Computed values

Within HSE06 hybrid DFT, interstitial K in ZrO2 in Pca21 (remark: this charge state isn't settled) is found to have a nearest-neighbour K–O distance, charge state -3 of 2.35 Å.
Within rev-vdW-DF2 with HSE06 band edges, W$_{Ba}$ in tetragonal TiBaO$_{3}$ (each chemical potential set to the energy per atom of the pure element) (remark: the perfect host is probably unstable at 0 K; not checked against measurements) is found to have a defect formation energy E^f for a mid-gap Fermi level of 2.89 eV and a lowest-formation-energy charge state at midgap of 4 e.